Calculated properties

According to DFT (PBEsol), the (001) surface of TaRhO4 in P2/c (film thickness 5.1 Å) has an electron affinity χ of 5.59 eV.